Task: estimate the DFT (LDA) result for CoNi2Ga (P4/mmm) (on the lattice of PtNi2Ga).
Answer: magnetic moment per atom 0.47 μB per atom

Q: What does DFT (LDA) give for TiBiS2 (P-6m2)?
A: The magnetic moment per atom is 0.00 μB per atom.

Q: What does DFT (LDA) give for L12 Ni₃In (+1.2% [001] uniaxial strain)?
A: The magnetic moment per atom is 0.16 μB per atom.

Task: estimate the DFT-r2SCAN result for La2FeZnO6 (R-3).
Answer: magnetic moment per atom 0.40 μB per atom

Q: What does DFT-r2SCAN give for MnCuN (P4/nmm) (at 12 GPa)?
A: The magnetic moment per atom is 1.10 μB per atom.

Task: estimate the DFT-PBEsol result for ZrMnCoGe (F-43m) (in the TiMnCoGe lattice).
Answer: magnetic moment per atom 0.00 μB per atom

Q: What does vdW-DF give for ScMnPb (P6₃/mmc)?
A: The magnetic moment per atom is 0.98 μB per atom.

Q: What does DFT-PBEsol give for MoFeCoSi (F-43m)?
A: The magnetic moment per atom is 0.66 μB per atom.